| Formula | Symmetry | Method | Mean interband ε2 from 800 to 2500 nm |
|---|---|---|---|
| Y3PtSi3 | C2/m | r2SCAN meta-GGA | 27 |
| Ca3Ga2Sn4 | C2/m | r2SCAN meta-GGA | 24 |
| rhombohedral C2NbTi3 | R-3m | r2SCAN meta-GGA | 27 |
| rhombohedral Ir3La | R-3m | r2SCAN meta-GGA | 55 |
| La2NiRh2Si3 | Amm2 | r2SCAN meta-GGA | 33 |
| Rh4Ga3Sn | I4/mmm | r2SCAN meta-GGA | 15 |
| rhombohedral Be3Ti | R-3m | r2SCAN meta-GGA | 33 |
| Ti4CuGaN2 | P-6m2 | r2SCAN meta-GGA | 37 |
| hexagonal BHf6Sb2 | P-62m | r2SCAN meta-GGA | 30 |
| tetragonal Cu3Pt | I4/mmm | r2SCAN meta-GGA | 26 |
| tetragonal Ni2Sc2Zr | P4/mbm | r2SCAN meta-GGA | 35 |
| cubic Ag4BaF12 | Im-3m | r2SCAN meta-GGA | 8.1 |
| LiTmSn | P63mc | r2SCAN meta-GGA | 13 |
| CaIr4B4 | P42/nmc | r2SCAN meta-GGA | 24 |
| tetragonal CuSbTi | I4/mmm | r2SCAN meta-GGA | 27 |
| orthorhombic GaMgPd6 | Cmmm | r2SCAN meta-GGA | 40 |
| rhombohedral Ag2LaSc2Sn2 | R-3m | r2SCAN meta-GGA | 14 |
| orthorhombic RuSc3 | Pnma | r2SCAN meta-GGA | 40 |
| tetragonal Cu4La | I-4m2 | r2SCAN meta-GGA | 55 |
| orthorhombic Au5Pd6Zr | Cmmm | r2SCAN meta-GGA | 36 |
| tetragonal MnNNi2Zn | P4/mmm | r2SCAN meta-GGA | 24 |
| hexagonal NSiTi2 | P6_3/mmc | r2SCAN meta-GGA | 33 |
| hexagonal MoRu3 | P6_3/mmc | r2SCAN meta-GGA | 57 |
| tetragonal Sn9SrY2 | P4/mmm | r2SCAN meta-GGA | 60 |
| tetragonal CuP2Pa | I4/mmm | r2SCAN meta-GGA | 24 |
| tetragonal IrMn2Ti3 | P4/mmm | r2SCAN meta-GGA | 30 |
| tetragonal ordered Hf0.2Ti0.8Rh | P4/mmm | r2SCAN meta-GGA | 34 |
| tetragonal ordered Mn2NiGe0.5Si0.5 | P-4m2 | r2SCAN meta-GGA | 30 |
| monoclinic La2P4Si | P2_1/m | r2SCAN meta-GGA | 5.5 |
| tetragonal Hf2NSc2Sn2 | I4/mmm | r2SCAN meta-GGA | 25 |
| tetragonal MgRu5Ta4 | P4/mmm | r2SCAN meta-GGA | 33 |
| tetragonal Ca2Ge3PdZn4 | P-4m2 | r2SCAN meta-GGA | 20 |